When Hf2SnS4TeSe (Cm) is calculated with r²SCAN+D3(BJ), the density is 5.851 g/cm³, the mean NN distance is 2.573 Å, the unit-cell parameter a is 14.19 Å, the b-axis lattice constant is 3.661 Å, the lattice parameter c is 9.267 Å and the interaxial angle β in the conventional cell is 107.1 deg. We ran GFN1-xTB (tight binding) on Sn7Ge4Si (P3m1, #156) and found that its average volume per atom is 29.2 Å³/atom. We ran PBEsol on Sn3Ge2SiN8 (R3m, #160) (pressure: 1.5 GPa) and found that its calculated energy band gap is 0.73 eV. When TiV3C2P2 (P3m1, #156) is calculated with HSE06, the bulk modulus B is 244 GPa. We ran LDA on Rb2PdO2 (Immm) and found that its harmonic average of the effective mass of holes over crystal directions is 1.504 m0, its modulus of rigidity (Hill average) is 31.64 GPa, its polycrystalline Young's modulus (Hill) is 82.49 GPa, its VRH Poisson's ratio is 0.304 and its vL (polycrystal) is 4.273 km/s. When chalcopyrite CuBSe2 (I-42d) is calculated with r2SCAN, the density is 5.707 g/cm³, the mean NN distance is 2.162 Å, the unit-cell parameter a is 5.287 Å, the lattice parameter c is 9.673 Å and the average nearest-neighbor distance at the 4-coordinate B site is 2.090 Å. We ran PET-MAD-S 1.6 (machine-learned potential) on BaSrScNbO6 (Cm, #8) (+1% biaxial strain parallel to (001)) and found that its average volume per atom is 13.8 Å³/atom. When TiVBr6 (P-31m, #162) is calculated with rVV10, the modulus of rigidity (Hill average) is 8.80 GPa, the polycrystalline Young's modulus (Hill) is 22.65 GPa, the second-order elastic constant C11 is 28.83 GPa, the second-order elastic constant C12 is 8.47 GPa, the second-order elastic constant C13 is 6.13 GPa and the second-order elastic constant C33 is 70.24 GPa. When IrAg3 (Pm-3m, #221) is calculated with HSE06, the calculated energy band gap is 0.00 eV. We ran PBEsol on PbCd4Te2Se3 (Cm) and found that its harmonic average of the effective mass of holes over crystal directions is 1.192 m0, its modulus of rigidity (Hill average) is 8.12 GPa, its polycrystalline Young's modulus (Hill) is 22.44 GPa, its max. Γ phonon freq. (computed cell) is 194.8 cm-1, its VRH Poisson's ratio is 0.383 and its vL (polycrystal) is 2.662 km/s. When Zr2TiS2Se4 (P3m1, #156) is calculated with HSE06+D3(BJ), the E_form is -1.53 eV/atom. When RbAgTl2BrCl3 (Pm) is calculated with PBEsol, the harmonic average of the effective mass of holes over crystal directions is 2.098 m0, the modulus of rigidity (Hill average) is 4.93 GPa, the polycrystalline Young's modulus (Hill) is 13.31 GPa, the VRH Poisson's ratio is 0.351 and the vL (polycrystal) is 2.032 km/s.